Simulation summary

Formula, System, Method, Remark, Quadrupole coupling C_Q of ²H [MHz], Field-gradient asymmetry η
a-InGaZnO (In:Ga:Zn = 3:1:1), "H atom (neighbours In at 1.81 Å (which has 4 O), In at 1.86 Å (4 O); nearest O at 2.15 and 2.73 Å) at interstitial H (charge -1; as H on metal; nearest metals In at 1.8 Å, In at 1.9 Å, In at 3.1 Å, In at 3.3 Å and Ga at 3.4 Å)", r²SCAN, "such values missed their lab check, which had only other elements; a learned potential made the glass; usually not the lowest form at this charge", 0.062, 0.32
amorphous In-Ga oxide (In:Ga = 1:5), "H atom (of a hydroxyl; nearest O at 1.018 and 1.58 Å; its O has Ga at 1.89 Å (which has 4 O), Ga at 1.90 Å (4 O)) at interstitial H (charge +1; as a hydroxyl; nearest metals Ga at 2.3 Å, Ga at 2.5 Å, Ga at 2.6 Å, Ga at 3.0 Å and Ga at 3.2 Å)", LAK on r²SCAN geometries, "such values missed their lab check, which had only other elements; a learned potential made the glass", 0.154, 0.18
a-InGaZnO (In:Ga:Zn = 10:1:1), "H atom (neighbours Ga at 1.66 Å (which has 4 O), In at 2.10 Å (5 O); nearest O at 2.65 and 2.70 Å) at an O vacancy holding two H (charge +2; as one H on metal and a hydroxyl; the missing O was bonded to 3 In and 1 Ga; nearest metals Ga at 1.8 Å, In at 2.2 Å, In at 2.5 Å, In at 2.8 Å and In at 3.6 Å)", HSE06 on r²SCAN geometries, "such values missed their lab check, which had only other elements; a learned potential made the glass; includes a lasting rearrangement of the glass", 0.066, 0.13
a-InGaZnO (In:Ga:Zn = 1:3:6), "H atom (neighbours Zn at 1.62 Å (which has 3 O), In at 1.94 Å (5 O); nearest O at 2.62 and 2.68 Å) at an O vacancy holding one H (charge -1; as H on metal; the missing O was bonded to 3 In and 1 Zn; nearest metals In at 2.1 Å, Zn at 2.3 Å, In at 2.4 Å, In at 2.4 Å and In at 3.1 Å)", LAK on r²SCAN geometries, "such values missed their lab check, which had only other elements; a learned potential made the glass; it may ionize in a larger cell; metals trap two of the electrons, and in HSE06 such forms are almost never as stable as charge +1", 0.063, 0.32
a-InGaZnO (In:Ga:Zn = 2:1:3), "H atom (neighbours In at 1.88 Å (which has 5 O), In at 2.20 Å (5 O); nearest O at 2.76 and 2.79 Å) at an O vacancy holding one H (charge -1; as H on metal; the missing O was bonded to 2 In, 1 Ga and 1 Zn; nearest metals In at 2.0 Å, In at 2.2 Å, Zn at 2.5 Å, Ga at 3.0 Å and Zn at 3.1 Å)", HSE06 on r²SCAN geometries, "such values missed their lab check, which had only other elements; a learned potential made the glass; metals trap two of the electrons, and in HSE06 such forms are almost never as stable as charge +1", 0.047, 0.07
a-InZnO (In:Zn = 2:1), "H atom (of a hydroxyl; nearest O at 0.986 and 1.67 Å; its O has Zn at 1.93 Å (which has 4 O), Zn at 2.19 Å (5 O), In at 2.44 Å (6 O)) at interstitial H (charge -1; as a hydroxyl; nearest metals Zn at 2.5 Å, Zn at 2.6 Å, In at 2.7 Å, In at 2.8 Å and In at 2.9 Å)", r²SCAN, "such values missed their lab check, which had only other elements; a learned potential made the glass; metals trap two of the electrons, and in HSE06 such forms are almost never as stable as charge +1; includes a lasting rearrangement of the glass", 0.222, 0.04
a-InGaZnO (In:Ga:Zn = 1:4:1), "H atom (neighbours Ga at 1.57 Å (which has 3 O), Zn at 2.23 Å (2 O); nearest O at 2.60 and 2.63 Å) at an O vacancy holding one H (charge -1; as H on metal; the missing O was bonded to 2 Ga and 1 Zn; nearest metals Zn at 1.6 Å, Ga at 1.7 Å, Ga at 1.9 Å, Ga at 3.2 Å and Ga at 3.2 Å)", LAK on r²SCAN geometries, "such values missed their lab check, which had only other elements; a learned potential made the glass; metals trap two of the electrons, and in HSE06 such forms are almost never as stable as charge +1", 0.074, 0.07
a-InGaO (In:Ga = 3:1), "H atom (of a hydroxyl; nearest O at 0.977 and 1.99 Å; its O has Ga at 1.85 Å (which has 4 O), In at 2.27 Å (6 O), In at 2.40 Å (6 O)) at interstitial H (charge -1; as a hydroxyl; nearest metals Ga at 2.3 Å, In at 2.6 Å, In at 2.8 Å, Ga at 3.0 Å and In at 3.3 Å)", LAK on r²SCAN geometries, "such values missed their lab check, which had only other elements; a learned potential made the glass; the structure isn't a minimum in HSE06; it may ionize in a larger cell; metals trap two of the electrons, and in HSE06 such forms are almost never as stable as charge +1; includes a lasting rearrangement of the glass", 0.260, 0.07
amorphous In-Ga-Zn oxide (In:Ga:Zn = 4:1:1), "H atom (neighbours In at 1.92 Å (which has 4 O), In at 2.03 Å (5 O); nearest O at 2.73 and 2.90 Å) at an O vacancy holding one H (charge +1; as H on metal; the missing O was bonded to 3 In and 1 Zn; nearest metals In at 2.2 Å, In at 2.3 Å, Zn at 2.5 Å, In at 2.6 Å and Ga at 3.3 Å)", LAK on r²SCAN geometries, "such values missed their lab check, which had only other elements; a learned potential made the glass", 0.030, 0.83
a-GaZnO (Ga:Zn = 1:1), "H atom (of a hydroxyl; nearest O at 0.969 and 2.42 Å; its O has Zn at 1.91 Å (which has 4 O), Zn at 1.99 Å (3 O)) at interstitial H (charge -1; as a hydroxyl; nearest metals Zn at 2.5 Å, Zn at 2.6 Å, Zn at 3.0 Å, Ga at 3.0 Å and Zn at 3.2 Å)", r²SCAN, "such values missed their lab check, which had only other elements; a learned potential made the glass; metals trap two of the electrons", 0.293, 0.04
a-InGaZnO (In:Ga:Zn = 3:2:1), "H atom (neighbours In at 1.79 Å (which has 5 O), Ga at 1.97 Å (4 O), Zn at 2.00 Å (4 O); nearest O at 2.16 and 2.42 Å) at interstitial H (charge -1; as H on metal; nearest metals In at 1.8 Å, Ga at 2.0 Å, Zn at 2.0 Å, Ga at 2.8 Å and Ga at 3.1 Å)", LAK on r²SCAN geometries, "such values missed their lab check, which had only other elements; a learned potential made the glass; usually not the lowest form at this charge", 0.054, 0.54
a-GaZnO (Ga:Zn = 1:2), "H atom (of a hydroxyl; nearest O at 0.998 and 1.71 Å; its O has Zn at 2.00 Å (which has 4 O), Zn at 2.03 Å (3 O), Zn at 2.05 Å (4 O)) at interstitial H (charge -1; as a hydroxyl; nearest metals Zn at 2.4 Å, Zn at 2.4 Å, Zn at 2.4 Å, Zn at 2.7 Å and Ga at 2.9 Å)", HSE06 on r²SCAN geometries, "such values missed their lab check, which had only other elements; a learned potential made the glass; it may ionize in a larger cell; metals trap two of the electrons, and in HSE06 such forms are almost never as stable as charge +1; includes a lasting rearrangement of the glass", 0.197, 0.03
a-InGaZnO (In:Ga:Zn = 1:1:2), "H atom (neighbours Zn at 1.68 Å (which has 3 O), Zn at 1.81 Å (3 O); nearest O at 2.58 and 2.72 Å) at interstitial H (charge -1; as H on metal; nearest metals Zn at 1.7 Å, Zn at 1.8 Å, Zn at 2.8 Å, Zn at 3.0 Å and In at 3.0 Å)", LAK on r²SCAN geometries, "such values missed their lab check, which had only other elements; a learned potential made the glass; usually not the lowest form at this charge", -0.037, 0.89